At the PBEsol+U level, substitutional vanadium on the Fe site in orthorhombic Ca1 Fe1 Ga1 O4 (Cmcm) (1 in 6) shows a net spin moment of the cell of 3.008 μB and a largest spin moment on one atom of 4.135 μB. According to GGA-PBEsol, monoclinic La1 N4 Na2 Re1 (C2) has a volume of 17.4 Å³/atom. According to GGA-PBEsol, monoclinic Hg3 S2 Te1 (Cc) has a volume of 28.3 Å³/atom. At the r²SCAN level, orthorhombic Ca2 O2 S2 Sn1 (Pbam) shows a hole mass (harmonic mean over directions) of 1.225 m_e. At the PBEsol+DMFT level, tetragonal Fe1 Mn2 Ni1 (P4/mmm) shows a largest lasting moment of a d shell in the paramagnet of 3.259 μB and a largest instantaneous moment of a d shell of 3.488 μB. At the HSE12s level, a neutral Ru-on-V antisite (site 1 of 2) in V2Ru3Ir3 (Pm) (32-atom cell) shows a density of states within about 0.4 eV of the Fermi level of 0.565 states/eV per atom. At the MACE-MPA-0+D3(BJ) (machine-learned potential) level, monoclinic I2 P1 Sb1 Zn2 (Pm) shows a volume of 29.6 Å³/atom. At the HSEsol level, hexagonal Au6 In1 Mg1 (P$\bar{6}$m2) (remark: doubtful) shows a density of states within about 0.4 eV of the Fermi level of 0.270 states/eV per atom. According to GGA-PBEsol, the (010) surface of Zr3Ti2N5 (Immm) (6.7 Å film) (remark: doubtful) has a density of states within about 0.2 eV of the Fermi level of 0.444 states/eV per atom. At the HSE06 level, the neutral Ga vacancy (VGa) (next to 2 Cu and 3 Ga) in tetragonal Cu1 Ga6 Sr1 (P4/mmm) (32-atom cell) shows a density of states within about 0.4 eV of the Fermi level of 0.240 states/eV per atom. According to GGA-PBEsol, tetragonal Hf2 Rh1 Zn1 (P4/mmm) has a formation energy of -0.52 eV/atom. According to WC, substitutional Au on the Ni site (AuNi) in rhombohedral Al3 Ni1 Ta2 (R$\bar{3}$m) (1 in 4) has a density of states within about 0.4 eV of the Fermi level of 0.486 states/eV per atom. At the r2SCAN+rVV10 level, the (110) tetragonal Cr1 Ti2 Zn1 surface (P4/mmm) (10.8 Å film) shows a work function of 4.56 eV. At the HLE17 level, monoclinic As6 Mg4 Nb1 Sb1 (Cm) shows a mean electron effective mass of 0.57 m_e. At the GGA-PBEsol level, substitutional Ge on the Fe site (GeFe) in B2 CoFe (1 in 16) shows a lattice constant a of 2.803 Å, a mean distance from the doped site to its 8 nearest neighbours of 2.439 Å and a change in volume per atom of 0.191 %. According to r²SCAN, the (10-10) surface of Fe2Si (P-62m) (22.2 Å film) has a mean distance to the nearest neighbour of 2.342 Å, a distance between the film's outermost nuclei of 20.44 Å and a shortest distance between two atoms of 2.259 Å. At the MACE-MPA-0 (machine-learned potential) level, BaSr2SnO (P4/mmm) shows a volume of 29.6 Å³/atom. At the vdW-DF3-opt2 level, substitutional Au on the Cu site (AuCu) in orthorhombic Co1 Cu1 Ni1 Ti1 (Pmmm) (1 in 8) shows a density of states within about 0.4 eV of the Fermi level of 0.486 states/eV per atom. At the mBEEF level, the (10$\bar{1}$0) B8 barium monoxide surface (9.7 Å film) (remark: doubtful: it includes the strain energy of another functional's geometry) shows a surface energy of 0.59 J/m2. According to SevenNet-l3i5 (machine-learned potential), the neutral Ga vacancy (VGa) in tetragonal Au2 Ba5 Ga1 (I4/mcm) (32-atom cell, from the pure elements) has a formation energy of 0.98 eV. According to GGA-PBEsol, the (10$\bar{1}$0) hexagonal Au2 Ga1 Mg1 surface (P6$_3$/mmc) (7.6 Å film) (remark: doubtful) has a density of states within about 0.2 eV of the Fermi level of 0.350 states/eV per atom. According to HLE17, substitutional Pb on the Tl site (PbTl) (site 2 of 2) in rhombohedral Cl6 Sn1 Sr1 Tl2 (R3) (1 in 8) has a computed widest gap near the Fermi level of 2.239 eV and a computed gap between filled and empty levels of 1.325 eV. At the r2SCAN+rVV10 level, substitutional P on the O site (PO) in ilmenite-type nickel titanium oxide (1 in 24) (remark: not the ground state) shows a substitution energy of 6.54 eV. At the MACE-MPA-0 (machine-learned potential) level, substitutional As on the N site (AsN) (site 2 of 3) in α-triphosphorus pentanitride (C2/c) (1 in 20) shows a substitution energy of 3.29 eV.